Computed values

fluorinated (001) surface of monoclinic HfO2 with a bridging F coverage of 7.6 nm⁻², surface Hf atom (bonded to 4 O and 2 F, and to Cl of the adsorbate; 1.0 Å below the adsorbate-free surface's top heavy atom) beside intact adsorbed BCl3, at a coverage of 0.95/nm² by HSE06 ΔSCF on r²SCAN+rVV10 geometries (remark: its lab check passed, but had no case like this; one of several forms of this termination; the surface is metastable, as it has a lower form; partly dissociated, with a bond stretched by over 18%; its calibration, in a metal, may not carry over; less sure for a transition metal in a compound) → Hf 4f7/2 core ionization energy (relative to the vacuum level of the surface with no adsorbate, calibrated using one experimental peak) 23.14 eV
bare Mo(110), band of the C-H stretch of CH bonded to two C and N (2 modes per cell) at the reacting site after the step SiH3(NiPr2) → SiH3* + NiPr2*, 1.1 nm² cell by r²SCAN+rVV10 (remark: not checked against measurements; the product may have lower forms) → IR intensity per cell with the field normal to the surface 91 km/mol
a Ga dangling bond (backed by two As and one O) with added OH near the interface of Al2O3 on Ga-terminated GaAs(001), 0.7 Å into the GaAs from interface 1, the upper cation-terminated (001) face of GaAs against Al2O3 by HSE06 (remark: one site in one model; the site was built around H, so may be tight; a lower structure may be missing; the passivant also bonds to other atoms; its depth differs with its charge; not checked against measurements) → passivation ΔE referenced to molecular O2 and H2, midgap Fermi level of GaAs, negative if exothermic -3.80 eV, ΔEr of passivation by H2O releasing 1/2 H2 (ΔEr < 0 exothermic), EF = midgap of GaAs -1.19 eV
H-decorated O vacancy near the interface of amorphous ZrO2 on amorphous Al2O3, 5.2 angstroms inside the Al2O3 (amorphous) from interface 1 by HISS (remark: one site in one model; a metastable level in HSE06; includes a wider rearrangement of the stack; the same calculation in HSE06 missed its lab check) → (+1/0) charge transition level above the VBM of amorphous ZrO2 5.31 eV
amorphous InGaZnO4, O atom (bonded to 2 In and 2 Zn; 3.74 Å from the defect) at an O vacancy with one H 2.2 Å away (charge -1; as H on metal; the missing O was bonded to 1 Ga and 2 Zn; the metals nearest to the vacant site are Zn at 1.6 Å, Ga at 1.7 Å, Zn at 1.7 Å, Zn at 2.7 Å and Zn at 3.3 Å) by r2SCAN (remark: not checked against measurements; a learned potential made the glass; it may ionize in a larger cell; metals trap two of the electrons, and in HSE06 such forms are almost never as stable as charge +1; without the cell's charged background, about 0.2 eV higher per unit of positive charge; with the core hole its sign may differ) → initial-state O 1s core-level binding energy shift relative to the O average in the defect-free film -0.46 eV, initial-state O 1s core-level binding energy shift relative to the same atom in the defect-free structure -0.07 eV
gas-phase dissociative electron attachment e⁻ + IrCp(CO)(NCMe) → IrCp(CO)⁻ + MeCN, NCMe: acetonitrile by PBE0-D3(BJ)//ωB97X-D3(BJ) (remark: not checked against measurements) → thermodynamic threshold energy at 0 K 0.32 eV
a Si dangling bond (backed by two O and one Si) with added OH near the interface of SiO2 on Si(001) (model 2), 0.9 Å into the amorphous SiO2 from interface 1 by HISS (remark: one site in one model; a nearby site is lower; a lower state of another sort isn't counted; the site was built around H, so may be tight; a lower structure may be missing; not checked against measurements) → OH-radical binding energy (bound if >0), q = 0 before and after binding 5.48 eV
cadmium-doped wurtzite ZnS (8.33% of cation sites), zero stress, single Zn44Cd4S48 SQS, monodomain state by HSE06 (remark: not checked against measurements) → elastic tensor component C11 118 GPa, elastic tensor component C12 55 GPa, elastic tensor component C13 43 GPa, elastic tensor component C33 137 GPa, elastic tensor component C44 28 GPa
aluminum nitride (AlN), calcium–calcium complex (Ca_Al–Ca_Al), charge 0, spin 1, about C1 symmetry, nucleus: Al with 4 N at 1.84 to 1.89 Å, 1.84 Å from the atom with the most spin, mean of 2 alike by r²SCAN on HSE06 geometries (remark: the isotropic part lacks core polarization) → ²⁷Al isotropic hyperfine coupling constant -14.1 MHz, ²⁷Al anisotropic hyperfine constant b (A∥ = a + 2b) 0.37 MHz
H3PO4-mediated Si–O bond hydrolysis in SiH2(GeH3)–OH (SiGe cluster model) in water, with 3 extra explicit water molecules and 1 M etchant, via an associative route by PBE0-D3(BJ)/SMD//B3LYP-D4 (remark: this method missed its lab check) → overall free-energy barrier ΔG‡ (25 °C, largest climb from the reactants or any earlier minimum) 58.6 kJ mol⁻¹, per-bond log10 TST rate (rate in s⁻¹) for 1 M etchant at T = 25 °C 2.5
bare Au(111), ordered monolayer of the carboxylic acid C12H25NO2 (R-COOH → RCOO* + ½ H2, R = 11-aminoundecyl) by r²SCAN+rVV10 on rev-vdW-DF2 geometries (remark: not checked against measurements; without the herringbone reconstruction; a small difference, which magnifies errors) → energy change per molecule added on taking the packing density from 3.92 to 4.58 per nm² (negative if energy is released) -0.5 eV, energy change per molecule added on taking the packing density from 4.58 to 5.49 per nm² (negative if energy is released) -1.8 eV
germanium (Ge), silicon–vacancy pair (Va_Ge–Si_Ge), total magnetic moment 0 μB for q = 0 and 1 μB for q = -1, metastable configuration at q = -1 by HSE06 (remark: the spin is unsure; the pair isn't bound at some charges; depends on the cell's size; from an extrapolated curve; such barriers missed their lab check, and real ones can be far lower) → classical hole capture barrier at charge -1 from the configuration coordinate diagram 0.22 eV